DFT results

monoclinic RuZrSr2O6 (C2/m) by MACE-MPA-0 (machine-learned potential) → enthalpy of formation -2.7 eV per atom
monoclinic GaIr4Ta2Sr2 (C2/m) by PET-MAD-S 1.6 (machine-learned potential) → enthalpy of formation -0.5 eV per atom
rhombohedral AlInSe3 (R32) by DFT (PBEsol) → enthalpy of formation -0.6 eV per atom
WMoPt2 (Pm) by PET-MAD-S 1.6 (machine-learned potential) → enthalpy of formation -0.2 eV per atom